Simulation summary

r2SCAN run on amorphous InGaZnO4 quenched at 3 K/ps, O atom (bonded to 2 Ga and 1 Zn; 3.57 Å from the defect) at interstitial H (charge +1; as a hydroxyl; nearest metals Zn at 2.4 Å, Zn at 2.5 Å, In at 2.6 Å, Ga at 2.9 Å and In at 3.0 Å) (remark: not checked against measurements; a learned potential made the glass; includes a lasting rearrangement of the glass; without the cell's charged background, about 0.2 eV higher per unit of positive charge; with the core hole its sign may differ) finished: ΔE_B(O 1s, initial state) with respect to the pristine-film O average = 0.39 eV, initial-state O 1s core-level binding energy shift relative to the same atom in the defect-free structure = 0.22 eV